Simulation summary

- Sc₆S₅ (space group C2/m): r2SCAN+rVV10 heat of formation -1.96 eV per atom